Calculated properties

Within DFT (PBEsol), Mo-for-Ni substitution at the Σ5 (310)[001] symmetric tilt grain boundary in NiAl of CsCl type (solute concentration at the boundary of 1 atom/0.78 nm²) (remark: not checked against measurements) is found to have an energy change on moving the solute from a substitutional site in bulk NiAl to the most stable segregation site of -1.17 eV.